tetragonal AlTlI4 [I-42m]
functional: PBE
net magnetic moment μ: 0.00 μ_B/atom

InSeI [R3m]
functional: r2SCAN+rVV10
net magnetic moment μ: 0.00 μ_B/atom

BaMoF6 [Fm-3m]
functional: r2SCAN+U
remark: the magnetic order is undecided
net magnetic moment μ: 0.00 μ_B/atom

Lu2H2TeSe [P3m1]
functional: vdW-DF-cx
net magnetic moment μ: 0.00 μ_B/atom

hexagonal BeNaP [P-6m2]
functional: r2SCAN
net magnetic moment μ: 0.00 μ_B/atom

tetragonal Ti2LaSr2O7 [I4mm]
functional: r2SCAN
remark: the magnetic order is undecided
net magnetic moment μ: 0.00 μ_B/atom

hexagonal Mg3Ca2N4 [P63/mmc]
functional: r2SCAN
net magnetic moment μ: 0.00 μ_B/atom

orthorhombic MnBr2·2H2O [Immm]
functional: r2SCAN+rVV10
net magnetic moment μ: 0.00 μ_B/atom